DFT results

When a neutral Ge-site vacancy (site 3 of 5) in SiGe5N8 [Pm] (28-atom cell, from the pure elements) is calculated with MACE-MPA-0+D3(BJ) (machine-learned potential), the E_f is 9.13 eV. We ran SevenNet-l3i5 (machine-learned potential) on PdPtTe4 [C2/m] and found that its ΔH_f is -0.39 eV per atom. We ran HSE06@PBE on the (10-10) surface of wurtzite AlN [P63mc] (5.4 Å film) and found that its calculated smallest direct gap is 3.839 eV. In experiments on bulk AlN (wurtzite, P63mc), the band gap is 6.2 eV (300 K, direct). We ran r2SCAN meta-GGA on La3SiI5 [P-1] and found that its lattice parameter a is 8.503 angstrom, its lattice parameter b is 9.954 angstrom, its c-axis lattice parameter is 10.09 angstrom, its mass density is 4.676 g/cm³, its average nearest-neighbor distance is 3.016 angstrom and its smallest interatomic separation is 2.184 angstrom. When HfMoN2 [P-6m2] is calculated with DFT (PBEsol), the mean atomic volume is 10.7 A^3/atom. When delta-Ga2O3 is calculated with r2SCAN+rVV10, the ΔH_f is -2.12 eV per atom. Measurements on Ga2O3 (C2/m) find a formation enthalpy of -1089 kJ/mol (298.15 K). When the (100) NbVAsP surface [Imm2] (5.0 Å film) is calculated with DFT (PBE), the average nearest-neighbor distance is 2.460 angstrom, the distance between the top and bottom atomic planes of the slab is 3.936 angstrom and the smallest interatomic separation is 2.202 angstrom. We ran r2SCAN meta-GGA on TaV2B6 [R-3m] and found that its ΔH_f is -0.72 eV per atom. When the (001) TiGeSi surface [C2/c] (8.6 Å film) is calculated with r2SCAN+rVV10, the work function is 3.94 eV. When In7As6Sb [R3m] is calculated with HSEsol, the calculated highest occupied to lowest unoccupied eigenvalue gap is 0.000 eV. When CsI [Fm-3m] is calculated with DFT (PBE), the ΔH_f is -1.67 eV per atom. Experiment gives CsI (Pm-3m) a formation enthalpy of -342 kJ/mol (298 K). We ran DFT (PBEsol) on a neutral N-site vacancy (site 1 of 4) in ZrTi2N3 [P2/m] (24-atom cell) and found that its mean outward NN displacement Δr around the defect is 0.061 angstrom and its maximum atomic displacement in the host lattice is 0.110 angstrom. When the (100) LiBaGaP2 surface [I-4m2] (7.9 Å film) is calculated with r2SCAN meta-GGA, the electron affinity χ is 3.77 eV. When TiMoPd2Si4 [P4/mmm] is calculated with DFT (PBE), the mean density of states in a window of roughly ±0.4 eV centred on E_F is 0.497 states/eV per atom. When the (11-20) CdHgSeTe surface [P3m1] (4.5 Å film) is calculated with PBEsol+D3(BJ), the IP is 5.52 eV. When Hg2Zr2P3Cl3 [C2/m] is calculated with PBE+D3(BJ), the mass density is 5.756 g/cm³, the average nearest-neighbor distance is 2.572 angstrom, the lattice parameter a is 17.75 angstrom, the lattice parameter b is 3.788 angstrom, the c-axis lattice parameter is 6.765 angstrom and the angle between the a and c axes of the conventional cell is 96.71 degrees. When In3GaSe4 [Cm] (under +1% of biaxial strain in the (10-10) plane) is calculated with r2SCAN meta-GGA, the calculated widest band gap in the vicinity of the Fermi level is 0.480 eV and the calculated highest occupied to lowest unoccupied eigenvalue gap is 0.480 eV. We ran LAK on Sc2AlInO6 [R3] and found that its ΔH_f is -3.21 eV per atom. When the (110) anatase TiO2 surface [I41/amd] (6.7 Å film) is calculated with DFT (PBE), the E_surf is 1.22 J m⁻². Experimentally, TiO2 (anatase, I41/amd) has a mean surface energy of 0.74 J/m² (anhydrous surface). We ran HSE06 hybrid DFT on the (10-10) Pb2SnSeTe2 surface [P-3m1] (15.7 Å film) and found that its calculated smallest direct gap is 0.937 eV. We ran HSE03 on TiSiO4 [P2] and found that its calculated widest band gap in the vicinity of the Fermi level is 5.319 eV and its calculated highest occupied to lowest unoccupied eigenvalue gap is 5.319 eV. When HfGeSi4N8 [Pm] is calculated with GFN1-xTB (tight binding) (remark: doubtful), the orientationally averaged effective hole mass (harmonic average) is 3.737 m₀. When Nb substituting for W (6-fold site) in W2Ti2C3Si [P-3m1] (25% Nb) is calculated with WC, the mean density of states in a window of roughly ±0.4 eV centred on E_F is 0.376 states/eV per atom. When Cd2ZnS2Se [P3m1] is calculated with DFT (PBE), the lattice parameter a is 4.146 angstrom, the c-axis lattice parameter is 10.17 angstrom, the mass density is 4.752 g/cm³, the average nearest-neighbor distance is 2.482 angstrom and the smallest interatomic separation is 2.351 angstrom.